{"compound": "TiVO2", "space_group": "R-3m, No. 166", "method": "r²SCAN", "total magnetic moment per atom [μB per atom]": 0.01}
{"compound": "La4BiSe3", "space_group": "Pm-3m", "method": "r²SCAN+rVV10", "total magnetic moment per atom [μB per atom]": 0.00}
{"compound": "olivine-type LiInGeO4", "method": "HSE", "total magnetic moment per atom [μB per atom]": 0.00}
{"compound": "TlAgHg2As2Se6", "space_group": "I-42m, No. 121", "method": "r²SCAN+rVV10", "total magnetic moment per atom [μB per atom]": 0.00}
{"compound": "TaC", "space_group": "P6_3/mmc, No. 194", "method": "vdW-DF-cx", "total magnetic moment per atom [μB per atom]": 0.00}
{"compound": "NaSc2AsS2", "space_group": "R-3m, No. 166", "method": "r²SCAN+rVV10", "total magnetic moment per atom [μB per atom]": 0.00}
{"compound": "Sr3Lu4O9", "space_group": "R32", "method": "r²SCAN0", "total magnetic moment per atom [μB per atom]": 0.00}
{"compound": "CuBe2BS4", "space_group": "I-42m, No. 121", "method": "r²SCAN", "total magnetic moment per atom [μB per atom]": 0.00}
{"compound": "Sc3MgZr4CrTc15", "space_group": "P3m1, No. 156", "method": "r²SCAN", "total magnetic moment per atom [μB per atom]": 0.07}
{"compound": "La2Ti3O9", "space_group": "C2/m, No. 12", "method": "r²SCANh", "total magnetic moment per atom [μB per atom]": 0.00}
{"compound": "CsAg3Hg2SnAs4Se12", "space_group": "P-42c, No. 112", "method": "r²SCAN+rVV10", "total magnetic moment per atom [μB per atom]": 0.00}
{"compound": "Cu3GeTe2", "space_group": "P6_3/mmc, No. 194", "method": "r²SCAN", "total magnetic moment per atom [μB per atom]": 0.00}
{"compound": "LiBaMgInTe3", "space_group": "R3m, No. 160", "method": "r²SCAN+rVV10", "total magnetic moment per atom [μB per atom]": 0.00}
{"compound": "LaAu2Si2", "space_group": "I4/mmm, No. 139", "method": "r²SCAN", "total magnetic moment per atom [μB per atom]": 0.00}
{"compound": "BiMgZnAlTe2", "space_group": "P3m1, No. 156", "method": "r²SCAN+rVV10", "total magnetic moment per atom [μB per atom]": 0.00}
{"compound": "CsHgScTeSe2", "space_group": "Cmcm, No. 63", "method": "HSEsol", "total magnetic moment per atom [μB per atom]": 0.00}